DFT results

r2SCAN run on Li2LaPrO2Te2 (P4mm) finished: energy offset between the first and second valence bands = 0.00 eV
r2SCAN+rVV10 run on C14H20N2O2 (P21/c, no. 14) finished: energy offset between the first and second valence bands = 0.00 eV
r2SCAN run on PdLi2Rb2O4 (C2/m, no. 12) finished: energy offset between the first and second valence bands = 0.02 eV
r2SCAN run on MgCaSe2 (R3m, no. 160) finished: energy offset between the first and second valence bands = 0.18 eV
r2SCAN+rVV10 run on MgSmCsCl6 (P312, no. 149) finished: energy offset between the first and second valence bands = 0.00 eV
r2SCAN+rVV10 run on RbCsGeO2Se (C2/m, no. 12) finished: energy offset between the first and second valence bands = 0.01 eV
r2SCAN+rVV10 run on β-palladium dichloride (R-3, no. 148) finished: energy offset between the first and second valence bands = 0.00 eV
r2SCAN run on AgZnF3 (R-3c) finished: energy offset between the first and second valence bands = 0.00 eV
r2SCAN+rVV10 run on C2H10AlN (P21/c, no. 14) finished: energy offset between the first and second valence bands = 0.09 eV
r2SCAN run on LiB2PO6 (C2/c, no. 15) finished: energy offset between the first and second valence bands = 0.40 eV
r2SCAN+rVV10 run on ordered RbAgSe0.5S0.5 (Amm2, no. 38) finished: energy offset between the first and second valence bands = 0.01 eV
r2SCAN+rVV10 run on C10H10N4 (P21212, no. 18) finished: energy offset between the first and second valence bands = 0.13 eV
r2SCAN+rVV10 run on Ba4SiAs4 (P-43n) finished: energy offset between the first and second valence bands = 0.00 eV
r2SCAN run on SrGaF5 (I4/m) finished: energy offset between the first and second valence bands = 0.00 eV
r2SCAN run on TaLaBa2O6 (P21/c, no. 14) finished: energy offset between the first and second valence bands = 0.00 eV
r2SCAN+rVV10 run on CdLiRbSe2 (I-4m2, no. 119) finished: energy offset between the first and second valence bands = 0.07 eV
r2SCAN+rVV10 run on Cd2Ba2As2O (P63/mmc, no. 194) finished: energy offset between the first and second valence bands = 0.00 eV
r2SCAN run on cadmium thiogermanate (Cd4GeS6) (Cc, no. 9) finished: energy offset between the first and second valence bands = 0.00 eV
r2SCAN run on Sn2ScCsF8 (P-1, no. 2) finished: energy offset between the first and second valence bands = 1.13 eV
r2SCAN+rVV10 run on C2H5N2Cl (Cmc21, no. 36) finished: energy offset between the first and second valence bands = 0.00 eV
r2SCAN+rVV10 run on MgAs2 (P21/c, no. 14) finished: energy offset between the first and second valence bands = 0.00 eV
r2SCAN run on MgBi4O8 (P-1, no. 2) finished: energy offset between the first and second valence bands = 0.27 eV
r2SCAN run on Dy2OSeF2 (P63/m, no. 176) finished: energy offset between the first and second valence bands = 0.00 eV
r2SCAN run on Ge2Nb2O7 (P21) finished: energy offset between the first and second valence bands = 0.20 eV